DFT results

derived from AMSET without the carriers' screening of phonons (r2SCAN's bands fitted to HSE06's, with spin-orbit coupling), and from the phonons' Boltzmann equation (r2SCAN) predicts that orthorhombic ZnK2Te2 (Ibam, orthorhombic) has a maximum n-type thermoelectric figure of merit at 600 K (κ_L scaled from 300 K) of 0.3564.
r2SCAN predicts that the (331) surface of Ru2FeSi (Fm-3m) has an E_surf of 2.77 J/m2.